DFT results

Calculations on monoclinic ordered K0.5Rb1.5ZnSe2 [Cm, monoclinic] with r2SCAN+D3(BJ) yield a V/N of 31 Å³ per atom.

Calculations on cubic CaGeF6 [Fm-3m, cubic] (at 4 GPa) with GGA-PBEsol yield a V/N of 16 Å³ per atom.